Relaxed structures from a DFT study of Zr on Si's site at the Frank partial of interstitial type in Si (Fd-3m)

They can include metastable forms and reference structures, such as a clean host or a free molecule. Learned potentials proposed many of the starting structures, and made any amorphous part.

The defect in the dipole's cell (Si623Zr), relaxed in r2SCAN:
624
Lattice="20.0514 -20.3168 -0.0005 20.2121 20.3168 -0.0013 0 0 15.3992" pbc="T T T"
Si 25.355 -12.399 0.017
Si 18.651 -9.758 0.019
Si 14.123 -9.152 0.008
Si 20.9 -9.012 0.036
Si 14.138 -6.763 0.043
Si 25.569 6.792 0.032
Si 18.8 9.018 0.033
Si 25.584 9.185 -0.002
Si 21.048 9.77 0.013
Si 14.339 12.387 0.016
Si 25.371 -10.057 0.05
Si 27.657 -9.533 0.09
Si 27.652 -7.153 0.097
Si 20.925 -6.661 0.07
Si 29.914 -6.57 0.101
Si 23.205 -5.978 0.084
Si 16.373 -5.894 0.065
Si 29.97 -4.17 0.114
Si 23.25 -3.602 0.116
Si 16.387 -3.516 0.112
Si 25.544 -2.915 0.125
Si 11.8 -2.81 0.119
Si 18.666 -2.738 0.117
Zr 30.458 -0.233 0.113
Si 21.045 2.749 0.112
Si 27.951 2.866 0.096
Si 23.325 3.53 0.097
Si 16.455 3.6 0.129
Si 23.336 5.912 0.055
Si 16.498 5.975 0.091
Si 9.777 6.556 0.125
Si 18.777 6.667 0.069
Si 12.041 7.137 0.11
Si 12.039 9.518 0.09
Si 14.325 10.046 0.052
Si 25.549 -0.498 0.191
Si 18.717 -0.367 0.178
Si 20.994 0.377 0.17
Si 14.167 2.892 0.16
Si 9.756 4.161 0.173
Si 27.774 0.347 0.291
Si 14.176 0.472 0.273
Si 11.913 -0.294 0.425
Si 8.293 -1.336 1.476
Si 6.005 -1.135 1.603
Si 31.536 1.621 1.582
Si 33.741 -1.125 1.69
Si 5.944 1.126 1.661
Si 33.754 1.146 1.69
Si 3.832 1.954 1.748
Si 37.792 1.98 1.748
Si 22.077 18.35 1.74
Si 19.729 -19.147 1.763
Si 6.384 -4.763 1.844
Si 8.502 -3.63 1.842
Si 35.853 -1.948 1.78
Si 22.127 16.009 1.839
Si 19.928 19.158 1.762
Si 24.114 -16.064 1.875
Si 17.557 -15.994 1.851
Si 19.752 -15.204 1.865
Si 26.441 -13.256 1.942
Si 13.11 -13.141 1.883
Si 19.754 -12.872 1.903
Si 15.288 -12.196 1.9
Si 21.989 -12.146 1.921
Si 15.287 -9.847 1.931
Si 10.812 -9.562 1.897
Si 17.514 -9.005 1.949
Si 10.858 -7.185 1.891
Si 33.357 -4.79 1.936
Si 35.638 -4.251 1.881
Si 31.231 3.854 1.912
Si 6.358 4.736 1.9
Si 33.361 4.869 1.866
Si 28.846 7.232 1.892
Si 22.198 9.031 1.94
Si 28.889 9.608 1.894
Si 24.425 9.891 1.92
Si 17.706 12.152 1.918
Si 24.432 12.249 1.886
Si 19.94 12.882 1.897
Si 26.614 13.229 1.868
Si 19.934 15.214 1.858
Si 28.74 -10.448 2.02
Si 22.013 -9.81 1.958
Si 24.289 -9.185 1.977
Si 31.002 -7.499 2.02
Si 24.313 -6.82 2.007
Si 17.528 -6.646 1.986
Si 26.597 -6.209 2.026
Si 12.98 -6.025 1.972
Si 19.79 -5.877 1.999
Si 26.642 -3.8 2.048
Si 12.969 -3.591 2.034
Si 19.824 -3.515 2.035
Si 22.115 -2.787 2.045
Si 15.231 -2.735 2.044
Si 24.493 2.748 2.02
Si 19.89 3.528 2.033
Si 26.75 3.618 2.006
Si 19.921 5.892 1.996
Si 26.732 6.058 1.958
Si 13.109 6.203 2.039
Si 22.183 6.668 1.976
Si 15.39 6.82 2.013
Si 8.693 7.49 2.035
Si 15.413 9.182 1.98
Si 17.686 9.816 1.956
Si 10.954 10.438 2.017
Si 13.263 13.215 1.961
Si 28.933 -3.182 2.087
Si 22.159 -0.412 2.088
Si 24.443 0.348 2.115
Si 17.576 0.421 2.11
Si 17.601 2.796 2.056
Si 10.79 3.154 2.132
Si 13.07 3.797 2.075
Si 15.308 -0.34 2.17
Si 28.848 -0.733 2.374
Si 10.871 0.718 2.426
Si 8.818 -0.065 3.339
Si 30.913 0.155 3.308
Si 5.026 -1.924 3.55
Si 32.531 -1.572 3.602
Si 7.14 1.595 3.583
Si 34.706 1.952 3.623
Si 20.743 -18.344 3.697
Si 2.869 -1.159 3.658
Si 36.854 -1.141 3.698
Si 2.83 1.155 3.674
Si 36.847 1.173 3.696
Si 18.935 18.35 3.701
Si 20.827 -16.002 3.786
Si 23.044 -15.266 3.803
Si 16.48 -15.218 3.788
Si 23.078 -12.952 3.843
Si 16.439 -12.896 3.822
Si 18.651 -12.094 3.834
Si 11.958 -10.211 3.827
Si 9.708 -6.534 3.806
Si 5.179 -4.213 3.76
Si 9.726 -4.145 3.791
Si 32.255 -3.868 3.82
Si 7.441 3.879 3.822
Si 29.963 4.242 3.833
Si 34.527 4.244 3.781
Si 29.979 6.615 3.829
Si 32.13 7.747 3.811
Si 25.584 9.185 3.848
Si 27.742 10.26 3.82
Si 21.051 12.111 3.825
Si 27.784 12.623 3.798
Si 23.263 12.922 3.808
Si 16.619 12.953 3.844
Si 23.224 15.243 3.769
Si 16.651 15.267 3.808
Si 18.865 16.008 3.784
Si 25.357 -12.396 3.867
Si 25.374 -10.052 3.901
Si 18.656 -9.753 3.87
Si 27.659 -9.525 3.941
Si 14.122 -9.152 3.86
Si 20.904 -9.007 3.886
Si 14.138 -6.763 3.895
Si 20.93 -6.655 3.92
Si 23.21 -5.969 3.935
Si 16.374 -5.894 3.915
Si 27.917 2.862 3.946
Si 23.329 3.528 3.941
Si 23.337 5.911 3.902
Si 16.498 5.976 3.941
Si 18.777 6.667 3.918
Si 25.569 6.791 3.881
Si 18.801 9.018 3.883
Si 12.039 9.519 3.941
Si 21.049 9.77 3.862
Si 14.327 10.035 3.91
Si 14.345 12.373 3.882
Si 27.658 -7.143 3.951
Si 29.922 -6.565 3.96
Si 29.947 -4.167 4.004
Si 23.261 -3.591 3.965
Si 16.388 -3.515 3.961
Si 25.553 -2.885 3.984
Si 11.799 -2.81 3.969
Si 18.668 -2.738 3.964
Si 18.726 -0.367 4.021
Si 21.008 0.376 4.008
Si 21.049 2.749 3.957
Si 14.166 2.892 4.009
Si 16.454 3.6 3.978
Si 9.755 4.16 4.023
Si 9.776 6.556 3.975
Si 12.041 7.137 3.96
Si 25.567 -0.459 4.074
Si 14.174 0.472 4.121
Si 27.836 0.34 4.23
Si 11.912 -0.295 4.274
Si 8.291 -1.335 5.326
Si 31.378 1.372 5.353
Si 6.003 -1.135 5.454
Si 33.725 -1.106 5.538
Si 5.936 1.126 5.515
Si 33.669 1.157 5.492
Si 19.753 -19.148 5.633
Si 35.835 -1.943 5.612
Si 3.822 1.953 5.606
Si 37.825 1.985 5.632
Si 22.083 18.349 5.597
Si 19.937 19.158 5.624
Si 24.113 -16.065 5.726
Si 17.566 -15.99 5.709
Si 19.759 -15.201 5.719
Si 13.086 -13.194 5.73
Si 15.27 -12.223 5.749
Si 10.857 -7.184 5.743
Si 6.383 -4.762 5.695
Si 35.626 -4.246 5.725
Si 8.502 -3.63 5.693
Si 31.198 3.672 5.709
Si 6.358 4.737 5.75
Si 33.317 4.797 5.708
Si 24.432 12.25 5.736
Si 19.942 12.881 5.749
Si 26.614 13.229 5.72
Si 19.938 15.213 5.713
Si 22.131 16.007 5.692
Si 26.44 -13.255 5.792
Si 19.758 -12.87 5.756
Si 21.991 -12.144 5.772
Si 15.277 -9.867 5.781
Si 22.014 -9.809 5.808
Si 10.811 -9.56 5.752
Si 24.289 -9.184 5.828
Si 17.506 -9.015 5.798
Si 17.523 -6.653 5.835
Si 12.98 -6.026 5.823
Si 19.787 -5.881 5.848
Si 33.332 -4.731 5.75
Si 19.921 5.891 5.844
Si 26.723 6.059 5.812
Si 22.183 6.668 5.824
Si 28.833 7.247 5.759
Si 22.198 9.03 5.789
Si 15.415 9.177 5.835
Si 28.884 9.618 5.753
Si 17.688 9.814 5.807
Si 24.425 9.892 5.77
Si 17.708 12.15 5.771
Si 13.254 13.257 5.791
Si 28.741 -10.445 5.87
Si 31.003 -7.498 5.873
Si 24.312 -6.82 5.857
Si 26.593 -6.204 5.878
Si 26.633 -3.795 5.906
Si 12.969 -3.591 5.884
Si 19.821 -3.517 5.884
Si 22.111 -2.788 5.893
Si 15.231 -2.735 5.893
Si 22.144 -0.411 5.939
Si 17.601 2.795 5.902
Si 24.479 2.751 5.876
Si 19.889 3.527 5.879
Si 26.736 3.618 5.867
Si 13.071 3.796 5.925
Si 13.109 6.202 5.888
Si 15.392 6.817 5.866
Si 8.693 7.492 5.885
Si 10.956 10.439 5.868
Si 28.909 -3.15 5.954
Si 15.307 -0.341 6.015
Si 17.575 0.419 5.952
Si 24.417 0.353 5.975
Si 10.791 3.153 5.982
Si 28.841 -0.707 6.232
Si 10.874 0.717 6.275
Si 8.821 -0.066 7.187
Si 30.859 0.088 7.215
Si 5.028 -1.923 7.403
Si 7.145 1.596 7.429
Si 32.53 -1.579 7.459
Si 2.873 -1.158 7.513
Si 36.822 -1.142 7.543
Si 2.826 1.155 7.538
Si 36.781 1.172 7.528
Si 34.623 1.942 7.458
Si 18.911 18.355 7.548
Si 20.736 -18.345 7.573
Si 20.827 -16.003 7.641
Si 16.464 -15.227 7.636
Si 5.179 -4.212 7.611
Si 9.726 -4.144 7.641
Si 34.506 4.235 7.628
Si 23.225 15.243 7.622
Si 18.856 16.012 7.631
Si 23.045 -15.266 7.655
Si 23.077 -12.952 7.694
Si 16.43 -12.905 7.671
Si 25.357 -12.396 7.718
Si 18.643 -12.1 7.683
Si 11.958 -10.227 7.675
Si 18.65 -9.759 7.72
Si 14.119 -9.161 7.709
Si 20.899 -9.012 7.736
Si 14.136 -6.77 7.744
Si 9.707 -6.532 7.658
Si 32.25 -3.871 7.672
Si 7.442 3.88 7.67
Si 29.969 4.176 7.652
Si 29.99 6.568 7.661
Si 25.563 6.795 7.733
Si 32.126 7.726 7.658
Si 18.802 9.016 7.734
Si 25.581 9.187 7.699
Si 21.05 9.768 7.713
Si 27.738 10.264 7.678
Si 21.053 12.109 7.676
Si 14.336 12.397 7.717
Si 27.783 12.626 7.653
Si 23.264 12.921 7.659
Si 16.615 12.958 7.691
Si 16.64 15.272 7.654
Si 25.373 -10.053 7.75
Si 27.658 -9.526 7.79
Si 27.656 -7.144 7.8
Si 20.924 -6.661 7.77
Si 29.919 -6.562 7.809
Si 23.203 -5.974 7.785
Si 16.371 -5.898 7.764
Si 29.938 -4.165 7.846
Si 23.247 -3.598 7.817
Si 16.385 -3.519 7.81
Si 25.531 -2.889 7.836
Si 11.8 -2.81 7.819
Si 18.664 -2.74 7.813
Si 21.039 2.749 7.808
Si 27.9 2.832 7.8
Si 23.316 3.532 7.793
Si 16.457 3.596 7.828
Si 23.331 5.914 7.754
Si 16.501 5.97 7.79
Si 9.777 6.556 7.824
Si 18.778 6.665 7.768
Si 12.042 7.137 7.809
Si 12.04 9.518 7.789
Si 14.323 10.052 7.752
Si 25.523 -0.465 7.934
Si 18.71 -0.368 7.868
Si 20.982 0.376 7.852
Si 14.168 2.891 7.858
Si 9.756 4.16 7.872
Si 14.178 0.471 7.97
Si 11.915 -0.295 8.123
Si 27.783 0.307 8.069
Si 8.296 -1.335 9.176
Si 31.357 1.346 9.23
Si 6.008 -1.135 9.305
Si 33.704 -1.108 9.406
Si 5.95 1.126 9.363
Si 33.643 1.154 9.37
Si 22.072 18.352 9.444
Si 19.691 -19.146 9.487
Si 6.383 -4.759 9.546
Si 8.503 -3.629 9.543
Si 35.817 -1.94 9.47
Si 3.84 1.954 9.453
Si 37.739 1.973 9.492
Si 22.125 16.01 9.54
Si 19.921 19.159 9.47
Si 24.115 -16.063 9.576
Si 17.548 -16 9.558
Si 19.746 -15.209 9.568
Si 26.442 -13.255 9.641
Si 13.08 -13.207 9.582
Si 19.749 -12.877 9.605
Si 15.262 -12.231 9.599
Si 21.984 -12.15 9.621
Si 15.273 -9.873 9.631
Si 10.811 -9.569 9.598
Si 17.501 -9.02 9.648
Si 10.857 -7.19 9.591
Si 33.327 -4.732 9.603
Si 35.62 -4.244 9.576
Si 31.186 3.651 9.555
Si 6.36 4.737 9.599
Si 33.304 4.783 9.562
Si 28.847 7.213 9.599
Si 22.198 9.03 9.642
Si 28.89 9.595 9.596
Si 24.424 9.891 9.622
Si 17.706 12.152 9.618
Si 24.431 12.249 9.588
Si 19.94 12.883 9.597
Si 26.611 13.233 9.571
Si 13.251 13.256 9.64
Si 19.932 15.215 9.56
Si 28.741 -10.448 9.718
Si 22.008 -9.815 9.657
Si 24.284 -9.189 9.677
Si 31.002 -7.503 9.718
Si 24.306 -6.827 9.706
Si 17.518 -6.658 9.685
Si 26.586 -6.211 9.726
Si 12.979 -6.029 9.672
Si 19.78 -5.886 9.698
Si 26.622 -3.804 9.75
Si 12.969 -3.593 9.733
Si 19.812 -3.523 9.735
Si 22.098 -2.794 9.744
Si 15.231 -2.736 9.743
Si 24.465 2.749 9.724
Si 19.889 3.527 9.733
Si 26.722 3.62 9.708
Si 19.92 5.891 9.697
Si 26.721 6.055 9.658
Si 13.11 6.202 9.737
Si 22.182 6.668 9.678
Si 15.392 6.817 9.71
Si 8.694 7.491 9.733
Si 15.414 9.178 9.673
Si 17.687 9.816 9.655
Si 10.956 10.436 9.716
Si 28.897 -3.157 9.795
Si 22.102 -0.416 9.783
Si 17.576 0.419 9.807
Si 24.351 0.351 9.808
Si 17.601 2.794 9.756
Si 10.792 3.154 9.832
Si 13.072 3.796 9.774
Si 15.308 -0.342 9.868
Si 28.822 -0.713 10.056
Si 10.877 0.718 10.125
Si 8.825 -0.067 11.038
Si 30.806 0.106 11.121
Si 5.026 -1.923 11.251
Si 32.485 -1.573 11.319
Si 7.151 1.596 11.281
Si 20.741 -18.345 11.396
Si 2.87 -1.158 11.357
Si 36.816 -1.142 11.396
Si 2.829 1.154 11.373
Si 36.698 1.17 11.412
Si 34.504 1.906 11.392
Si 18.907 18.357 11.398
Si 20.824 -16.004 11.486
Si 23.042 -15.267 11.503
Si 16.45 -15.24 11.486
Si 23.075 -12.954 11.542
Si 16.421 -12.915 11.521
Si 18.635 -12.107 11.533
Si 11.958 -10.227 11.524
Si 9.708 -6.534 11.505
Si 5.178 -4.211 11.46
Si 9.727 -4.145 11.49
Si 32.243 -3.871 11.523
Si 7.444 3.88 11.521
Si 29.98 4.158 11.511
Si 34.492 4.213 11.484
Si 29.997 6.553 11.515
Si 32.124 7.726 11.508
Si 25.584 9.184 11.549
Si 27.742 10.258 11.518
Si 21.051 12.111 11.525
Si 27.785 12.621 11.496
Si 23.262 12.922 11.508
Si 16.615 12.957 11.54
Si 23.223 15.244 11.469
Si 16.64 15.273 11.503
Si 18.854 16.013 11.48
Si 25.355 -12.399 11.566
Si 25.37 -10.057 11.599
Si 18.645 -9.765 11.569
Si 27.655 -9.533 11.638
Si 14.118 -9.161 11.558
Si 20.894 -9.018 11.585
Si 27.652 -7.153 11.646
Si 14.136 -6.77 11.594
Si 20.918 -6.668 11.619
Si 23.195 -5.983 11.633
Si 16.371 -5.898 11.614
Si 27.889 2.836 11.634
Si 23.322 3.531 11.649
Si 23.335 5.912 11.606
Si 16.498 5.975 11.64
Si 18.777 6.666 11.619
Si 25.568 6.791 11.584
Si 18.8 9.018 11.583
Si 12.04 9.517 11.638
Si 21.048 9.77 11.563
Si 14.327 10.037 11.594
Si 14.343 12.375 11.553
Si 29.916 -6.575 11.654
Si 29.933 -4.183 11.679
Si 23.238 -3.609 11.666
Si 16.384 -3.519 11.661
Si 25.522 -2.907 11.682
Si 11.801 -2.81 11.669
Si 18.663 -2.741 11.666
Si 25.444 -0.485 11.744
Si 18.712 -0.369 11.727
Si 20.987 0.376 11.716
Si 21.043 2.748 11.663
Si 14.167 2.892 11.709
Si 16.455 3.6 11.678
Si 9.757 4.161 11.722
Si 9.777 6.556 11.674
Si 12.042 7.136 11.659
Si 27.651 0.321 11.805
Si 14.178 0.472 11.822
Si 11.915 -0.295 11.974
Si 8.295 -1.337 13.025
Si 6.007 -1.135 13.152
Si 5.946 1.126 13.21
Si 19.725 -19.149 13.314
Si 35.795 -1.933 13.311
Si 33.672 -1.107 13.261
Si 33.414 1.149 13.305
Si 31.051 1.234 13.301
Si 3.834 1.953 13.296
Si 37.787 1.975 13.304
Si 22.076 18.349 13.292
Si 19.928 19.157 13.314
Si 24.114 -16.064 13.424
Si 17.553 -15.999 13.404
Si 19.748 -15.208 13.415
Si 13.077 -13.205 13.431
Si 15.26 -12.229 13.448
Si 10.812 -9.563 13.445
Si 10.857 -7.186 13.439
Si 6.384 -4.763 13.393
Si 33.344 -4.783 13.423
Si 35.62 -4.241 13.422
Si 8.503 -3.631 13.392
Si 31.196 3.593 13.408
Si 6.358 4.736 13.449
Si 33.29 4.785 13.406
Si 28.848 7.226 13.44
Si 28.89 9.603 13.441
Si 24.431 12.249 13.436
Si 19.938 12.883 13.447
Si 26.614 13.229 13.417
Si 19.932 15.215 13.408
Si 22.126 16.008 13.389
Si 26.44 -13.257 13.491
Si 19.75 -12.877 13.453
Si 21.984 -12.152 13.47
Si 15.274 -9.871 13.48
Si 22.006 -9.817 13.507
Si 24.281 -9.195 13.526
Si 17.502 -9.018 13.497
Si 17.52 -6.656 13.535
Si 12.98 -6.026 13.521
Si 19.783 -5.885 13.549
Si 19.92 5.892 13.546
Si 26.73 6.054 13.511
Si 22.183 6.668 13.527
Si 22.198 9.031 13.49
Si 15.413 9.182 13.527
Si 17.686 9.815 13.505
Si 24.425 9.891 13.471
Si 17.705 12.151 13.467
Si 13.259 13.219 13.473
Si 28.74 -10.45 13.568
Si 31.002 -7.507 13.566
Si 24.3 -6.834 13.554
Si 26.58 -6.227 13.572
Si 26.626 -3.826 13.596
Si 12.969 -3.591 13.583
Si 19.816 -3.521 13.586
Si 28.895 -3.164 13.613
Si 22.104 -2.793 13.596
Si 15.231 -2.735 13.594
Si 28.75 -0.692 13.642
Si 22.124 -0.415 13.649
Si 24.484 2.749 13.58
Si 17.6 2.796 13.606
Si 19.889 3.528 13.584
Si 26.747 3.616 13.563
Si 13.071 3.797 13.625
Si 13.109 6.203 13.588
Si 15.391 6.82 13.562
Si 8.693 7.489 13.583
Si 10.955 10.433 13.566
Si 15.307 -0.34 13.72
Si 17.575 0.42 13.661
Si 24.388 0.35 13.67
Si 10.792 3.154 13.682
Si 10.875 0.718 13.975
Si 8.822 -0.067 14.887
Si 5.028 -1.925 15.099
Si 7.146 1.595 15.13
Si 34.611 1.939 15.138
Si 20.745 -18.345 15.242
Si 32.592 -1.769 15.191
Si 2.873 -1.159 15.205
Si 36.819 -1.146 15.233
Si 2.832 1.154 15.221
Si 36.773 1.17 15.212
Si 18.909 18.356 15.241
Si 20.826 -16.004 15.334
Si 16.459 -15.227 15.332
Si 5.179 -4.213 15.309
Si 9.726 -4.145 15.34
Si 34.501 4.235 15.319
Si 27.785 12.621 15.346
Si 23.224 15.243 15.319
Si 16.641 15.271 15.349
Si 18.856 16.012 15.329
Si 23.043 -15.267 15.352
Si 23.076 -12.954 15.392
Si 16.43 -12.903 15.367
Si 18.644 -12.099 15.381
Si 11.962 -10.213 15.372
Si 9.708 -6.534 15.355
Si 32.308 -4.021 15.386
Si 7.442 3.879 15.37
Si 30.019 4.21 15.35
Si 30.003 6.591 15.358
Si 32.133 7.746 15.357
Si 27.743 10.258 15.367
Si 21.051 12.111 15.374
Si 23.263 12.922 15.357
Si 16.615 12.956 15.389
